First-principles data

[HSE06 on r2SCAN geometries] amorphous InGaZnO4 with a low mass density of 5.24 g cm⁻³, Zn atom (with a share of the trapped electrons; neighbours O at 1.93 and 1.96 Å; nearest metal In at 2.60 Å; 1.67 Å from the defect) at an O vacancy (charge 0; the missing O was bonded to 1 In, 1 Ga and 1 Zn; nearest metals Zn at 1.7 Å, In at 1.7 Å, Ga at 2.8 Å, In at 3.1 Å and Ga at 3.3 Å) (remark: such values missed their lab check; a learned potential made the glass): QCC C_Q for Zn-67 = 44.5 MHz, quadrupolar asymmetry = 0.23